Calculated properties

B3LYP gives MgCd3Zn4O8 (Pm) (+1.5% uniaxial strain along [001]) a calculated bandgap of 2.17 eV.
PBEsol0 predicts that Y2Ge2O5 (P-3m1) (in the Sc2Ge2O5 lattice) has a calculated bandgap of 2.37 eV.